Calculated properties

* MgPb₂S₃ (space group P3m1, trigonal): HSE06 (remark: without LO-TO splitting) highest zone-center phonon frequency 368 cm⁻¹
* Sn₃GeS₂Se₆ (space group P3m1, trigonal), +1.6% biaxial strain parallel to (0001), zero out-of-plane strain: MACE-MPA-0+D3(BJ) (machine-learned potential) (remark: without LO-TO splitting) highest zone-center phonon frequency 300 cm⁻¹
* antifluorite magnesium germanide: PBEsol (remark: without LO-TO splitting) highest zone-center phonon frequency 253 cm⁻¹
* cubic zirconium trialuminide, P = 12 GPa: PBEsol (remark: without LO-TO splitting) highest zone-center phonon frequency 382 cm⁻¹
* LuWN₃ (space group R3c, rhombohedral): SevenNet-0 (machine-learned potential) (remark: without LO-TO splitting) highest zone-center phonon frequency 695 cm⁻¹
* Al₃PAs₂ (space group I4̄m2, tetragonal): PBEsol (remark: without LO-TO splitting) highest zone-center phonon frequency 424 cm⁻¹
* C54 TiSi2 (space group Fddd), -3.6% biaxial strain in the (001) plane, other dimensions held: PBEsol (remark: without LO-TO splitting) highest zone-center phonon frequency 467 cm⁻¹
* AgMn₂GaTe₄ (space group I4̄2m, tetragonal), in the unit cell of AgMn₂InTe₄: SevenNet-l3i5 (machine-learned potential) (remark: without LO-TO splitting) highest zone-center phonon frequency 181 cm⁻¹
* 2-manganese tetraphosphide, +2% biaxial strain parallel to (010), zero out-of-plane strain: PBEsol (remark: without LO-TO splitting) highest zone-center phonon frequency 507 cm⁻¹
* MnCo₂Ga₃ (space group P4/mmm, tetragonal), -3.6% biaxial strain parallel to (110), zero out-of-plane strain: PBEsol (remark: without LO-TO splitting) highest zone-center phonon frequency 308 cm⁻¹
* CaNi2PdZn2 (space group P-3m1): HSE06 (remark: without LO-TO splitting) highest zone-center phonon frequency 233 cm⁻¹
* AgInGa₄S₄Se₄ (space group P4̄2m, tetragonal), +0.75% [110]/[001] shear strain: PET-OMAD-S (machine-learned potential) (remark: without LO-TO splitting) highest zone-center phonon frequency 328 cm⁻¹
* Si₅CGe₄ (space group I4̄m2, tetragonal), P = 6 GPa: MACE-MPA-0 (machine-learned potential) (remark: without LO-TO splitting) highest zone-center phonon frequency 524 cm⁻¹
* MgCu₃B (space group P6₃/mmc, hexagonal): PET-OMAD-S (machine-learned potential) (remark: without LO-TO splitting) highest zone-center phonon frequency 548 cm⁻¹
* Ag₅Al (space group P4/mmm, tetragonal), -1.5% strain applied along the [100] axis: HSE06 (remark: without LO-TO splitting) highest zone-center phonon frequency 234 cm⁻¹
* HfN (space group P-62m): SevenNet-0 (machine-learned potential) (remark: without LO-TO splitting) highest zone-center phonon frequency 614 cm⁻¹